Within MS-PBEl, La2PdCuGe2 (P-6m2) (+2.4% uniaxial strain along [1-100]) is found to have a density of states within about 0.2 eV of the Fermi energy of 0.594 states/eV per atom.
W3Cr (Fm-3m) was studied in r²SCAN, where its density of states within about 0.2 eV of the Fermi energy equals 0.477 states/eV per atom.
Within BLYP, LaAuAlSi2 (#107) is found to have a density of states within about 0.2 eV of the Fermi energy of 0.294 states/eV per atom.
Within vdW-DF2, Ti3Os (#71) is found to have a density of states within about 0.2 eV of the Fermi energy of 1.226 states/eV per atom and an average electron speed at the Fermi level of 2.512 10⁵ m/s.
TaIrRhZn (I-4m2) (+1.5% uniaxial strain along [001]) was studied in r²SCAN, where its density of states within about 0.2 eV of the Fermi energy equals 0.291 states/eV per atom, its average electron speed at the Fermi level equals 7.354 10⁵ m/s, its energy relative to the unstrained structure equals 2.010 meV atom⁻¹ and its uniaxial stress σ (positive in tension) equals 2.592 GPa.
Ga2NAs (#160) (P = 3 GPa) was studied in HSE06, where its density of states within about 0.2 eV of the Fermi energy equals 0.089 states/eV per atom.
Within HSE06, PdWP2 (#194) is found to have a density of states within about 0.2 eV of the Fermi energy of 0.173 states/eV per atom, a Voigt–Reuss–Hill shear modulus of 84.05 GPa, an aggregate Young's modulus Y (VRH) of 221.1 GPa, a stiffness matrix element C11 of 285.4 GPa, a stiffness matrix element C12 of 143.7 GPa and a stiffness matrix element C13 of 155.0 GPa.
Within AM05, La2TiNbGe2 (#115) (-1% (001) biaxial strain) is found to have a density of states within about 0.2 eV of the Fermi energy of 1.008 states/eV per atom, an energy relative to the unstrained structure of 1.811 meV atom⁻¹ and a mean biaxial stress (tension positive) of -1.396 GPa.